{"formula": "anatase titanium dioxide", "sg": "I41/amd, No. 141", "case": "Fe substituting for Ti, charge -1, spin 5/2, about D2d symmetry, nucleus: O with 2 Ti at 1.88 to 1.95 Å and 1 Fe at 1.98 Å, 1.98 Å from the atom with the most spin, mean of 4 alike", "xc": "HSE06 hybrid DFT", "isotropic hyperfine parameter a for ¹⁷O [MHz]": -13.9, "¹⁷O anisotropic hfi parameter (A∥ − a)/2 [MHz]": -2.03, "eQV_zz/h at the ¹⁷O nucleus [MHz]": -1.46, "electric field gradient asymmetry parameter": 0.40, "Voronoi spin population of the atom [electrons]": 0.093, "integrated s spin density inside the atomic PAW sphere [electrons]": 0.008}
{"formula": "amorphous phase of In-Ga-Zn-O with 1:3:2 cation stoichiometry", "case": "Ga atom (bonded to 4 O; 3.64 Å from the defect) at an O vacancy (charge 0; the missing O was bonded to 2 In, 1 Ga and 1 Zn; nearest metals In at 1.8 Å, In at 1.9 Å, Ga at 2.2 Å, Zn at 2.5 Å and Ga at 3.6 Å)", "xc": "HSE06 on r2SCAN geometries", "remark": "such values missed their lab check; a learned potential made the glass", "⁷¹Ga NMR quadrupolar coupling parameter C_Q [MHz]": 14.2}
{"formula": "free-standing 2H-WSe2 monolayer with Cd at the W site", "xc": "rev-vdW-DF2", "remark": "a lower bound, as the guest's own compounds aren't counted; not checked against measurements", "neutral defect formation energy under W-rich conditions, with μ_Cd referenced to hcp Cd [eV]": 4.56, "neutral defect formation energy under Se-rich conditions, with μ_Cd referenced to hcp Cd [eV]": 3.08}
{"formula": "bare C54-TiSi2(001)", "case": "reaction MoCp2H2 → MoH(C5H5)2* + H* (MoCp2H2 = bis(cyclopentadienyl)dihydridomolybdenum), 1.57 nm² cell", "xc": "RPBE//r2SCAN+rVV10", "remark": "r2SCAN+rVV10 missed its lab check on barriers; a higher saddle may lie on the way; the slab has a lower form", "TS energy relative to separated reactants [eV]": -0.10}
{"formula": "aluminum nitride", "case": "interstitial O atom, charge state 0, 1×10²⁰ defects per cm³", "xc": "r2SCAN + T-matrix and Boltzmann transport", "remark": "this method missed its lab check", "phonon thermal conductivity normal to the c-axis at room temperature [W m⁻¹ K⁻¹]": 199, "κph(300 K) along c [W m⁻¹ K⁻¹]": 178}
{"formula": "Lu-substituted Al0.75Sc0.25N in the rocksalt structure (Lu cation-site fraction 4.17%)", "case": "unstressed, disorder represented by a single Al34Sc12Lu2N48 quasirandom cell", "xc": "DFT-LDA", "remark": "not checked against measurements", "a lattice parameter [angstrom]": 4.172}
{"formula": "Ga2O3 in the amorphous phase", "case": "Ga atom (neighbours O at 1.78, 1.88, 1.91 and 1.94 Å; nearest metal Ga at 2.79 Å; 1.91 Å from the defect) at an O vacancy (charge +1; the missing O was bonded to 3 Ga; nearest metals Ga at 1.8 Å, Ga at 1.8 Å, Ga at 1.9 Å, Ga at 3.4 Å and Ga at 3.5 Å)", "xc": "HSE06 on r2SCAN geometries", "remark": "not checked against measurements; a learned potential made the glass; this method's Ga and In couplings were 30 to 70% too small in two measured radicals; the isotropic part lacks core polarization; this form is never the stable one in HSE06", "⁶⁹Ga Fermi-contact hyperfine constant [MHz]": 20.8, "⁶⁹Ga principal hyperfine coupling (smallest in magnitude) [MHz]": 10.5, "intermediate-magnitude principal value of the ⁶⁹Ga hyperfine tensor [MHz]": 12.7, "largest-magnitude principal value of the ⁶⁹Ga hyperfine tensor [MHz]": 39.3}
{"formula": "NH3 on OH/H-terminated GaAs(110), one OH per top Ga and one H per top As", "case": "0.74 intact molecules per nm²", "xc": "HSE06-D3//r2SCAN+rVV10", "remark": "not checked against measurements; the surface is metastable, as it has a lower form; at best metastable, as a reacted form is lower in r2SCAN+rVV10; a bond of the surface opens", "energy of adsorption, negative when adsorption is favorable [eV]": -0.62}
{"formula": "diffusion of the O vacancy along the (01-12) twin boundary in corundum Al2O3", "case": "in the +2 charge state", "xc": "HSE06 hybrid DFT", "remark": "not checked against measurements; no finite-size charge correction", "ΔEm ([2-1-10]) [eV]": 1.21, "ΔEm ([01-1-1]) [eV]": 1.10, "migration barrier along the easiest direction, referenced to bulk [eV]": -0.77}
{"formula": "an O vacancy near the interface of SiO2 on the polar faces of GaN", "case": "2.7 Å into the amorphous SiO2 from interface 2, the N face, (000-1), of GaN against SiO2, at a site bonded to 2 Si", "xc": "HISS", "remark": "one site in one model; not converged with the cell's size; the same calculation in HSE06 missed its lab check", "Et − Ev (+2/0), GaN [eV]": 3.65}
{"formula": "an isolated pair of neutral Ca and V atoms", "case": "lowest electronic state found", "xc": "scalar-relativistic r2SCAN", "HOMO level at 1.8 Å separation [eV]": -3.54, "HOMO level at 2 Å separation [eV]": -3.40, "HOMO level at 2.2 Å separation [eV]": -3.11, "HOMO level at 2.4 Å separation [eV]": -2.84}
{"formula": "the aqueous cleavage of the Si-O bond of Si(OH)3-OSiH3 (a cluster model of SiO2) by HF2⁻", "case": "no further explicit waters, etchant at 1 mol/L, associative path", "xc": "DLPNO-CCSD(T)/CBS//B3LYP-D4 plus ωB97M-V/SMD solvation", "remark": "this method missed its lab check; with so few waters the separated reactants lie too high, so the etchant seems too reactive", "Gibbs energy of activation at 25 °C taken as the largest increase from the reactants or any preceding minimum [kJ/mol]": 35.8, "per-bond log10 TST rate (rate in s⁻¹) for 1 M etchant at T = 25 °C": 6.5}
{"formula": "the sublimation MoOF4(s) → MoOF4(g)", "case": "chain structure, space group P21/c, 8 formula units per primitive cell", "xc": "rev-vdW-DF2", "remark": "this method missed its lab check on differences between like compounds", "ΔZPVE (solid → vapor) [kJ/mol]": -2.8}
{"formula": "InGaZnO4 in the amorphous phase", "case": "In atom (bonded to 5 O; 3.31 Å from the defect) at interstitial H (charge +1; as a hydroxyl; nearest metals Zn at 2.4 Å, Zn at 2.5 Å, Zn at 2.6 Å, In at 2.7 Å and Zn at 2.9 Å)", "xc": "r2SCAN meta-GGA", "remark": "not checked against measurements; a learned potential made the glass; includes a lasting rearrangement of the glass; without the cell's charged background, about 0.2 eV higher per unit of positive charge; with the core hole its sign may differ", "initial-state ΔBE(In 1s) vs. the In mean in the defect-free film [eV]": -0.06, "change in the atom's initial-state In 1s binding energy on introducing the defect [eV]": -0.05}
{"formula": "gaseous TiO", "case": "name: titanium monoxide", "xc": "binary-encounter-Bethe (BEB) theory on Hartree-Fock orbitals with an ωB97M-V threshold", "remark": "not checked against measurements; Hartree-Fock's electronic state may differ from DFT's", "maximum total electron-impact ionization cross section [Å²]": 5.77, "incident electron energy at maximum ionization cross section [eV]": 68}
{"formula": "gas-phase reaction TaCl2(OiPr)3 → TaCl(OiPr)3 + Cl", "xc": "PBE0-D3(BJ)", "ΔH_diss(298 K) of the bond [kJ/mol]": 435.9, "molar reaction entropy Δ_rS_m at 298 K and 1 bar [J/(mol K)]": 147}